{"formula": "tetragonal Ni-Ag-Cu-Sn compound Ni4AgCuSn2", "sg": "P4/mmm", "case": "-2% isotropic strain within the (100) plane", "xc": "DFT (PBE)", "D(E) averaged from about 0.2 eV below to about 0.2 eV above E_F [states/eV per atom]": 0.574, "strain-induced change in total energy [meV atom⁻¹]": 8.575, "direction-averaged in-plane stress σ_ip (positive for tension) [GPa]": -5.074}
{"formula": "GaAl4As4Bi", "sg": "R3m", "xc": "revPBE+D3(BJ)", "D(E) averaged from about 0.2 eV below to about 0.2 eV above E_F [states/eV per atom]": 0.055}
{"formula": "cubic Ir", "sg": "Fd-3m", "xc": "DFT (PBE)", "D(E) averaged from about 0.2 eV below to about 0.2 eV above E_F [states/eV per atom]": 1.794}
{"formula": "tetragonal Ba2SbNbO6", "sg": "P4/mmm", "xc": "DFT (PBEsol)", "remark": "doubtful", "D(E) averaged from about 0.2 eV below to about 0.2 eV above E_F [states/eV per atom]": 0.164}